Simulation summary

Crystal, Space group, Functional, Result
LiZnPS4, I-4, "r²SCAN, averaged at 300 K", average effective mass of holes 1.10 mₑ
Mo2B2TeSe5, #156, "r²SCAN+D4, averaged at 300 K", average effective mass of holes 0.60 mₑ
AuAgBa3O5, #15, "r²SCAN, averaged at 300 K", average effective mass of holes 0.94 mₑ
PbLi2O2, #43, "r²SCAN, averaged at 300 K", average effective mass of holes 2.053 mₑ
GaSiAsS, #187, "r²SCAN+rVV10, averaged at 300 K", average effective mass of holes 0.44 mₑ
rock salt strontium telluride, #225, "r²SCAN, averaged at 300 K", average effective mass of holes 0.68 mₑ
BPS4, I222, "r²SCAN+rVV10, averaged at 300 K", average effective mass of holes 1.63 mₑ
Al4SiTe4, I-4, "PBE, averaged at 300 K", average effective mass of holes 0.60 mₑ
In3AsS3, Amm2, "r²SCAN, averaged at 300 K", average effective mass of holes 1.63 mₑ
half-Heusler TaFeSb, F-43m, "r²SCAN, averaged at 300 K", average effective mass of holes 0.99 mₑ
In2C3N6, #12, "a calculation of effective masses (r²SCAN on HSE06's structure, without spin-orbit coupling)", "average effective mass of holes 1.67 mₑ; electron density-of-states effective mass 4.08 mₑ; effective electron mass m_n* in the direction of lowest mass 0.37 mₑ; m*_e along the heaviest axis 24.42 mₑ; energy separation to the next conduction band at the CBM 1.44 eV; m*_DOS,h 7.09 mₑ"
RbICl4, #15, "r²SCAN+rVV10, averaged at 300 K", average effective mass of holes 3.45 mₑ